Crystal & Space group & System & Theory & Hole mass (harmonic mean over directions) [m_e] & Energy relative to the unstrained cell [meV/atom] & Mean in-plane stress, positive in tension [GPa] \\
\hline
Li3GaN2 & Ia-3 & -2% biaxial strain in the (110) plane & r²SCAN & 0.746 & 6.242 & -5.704 \\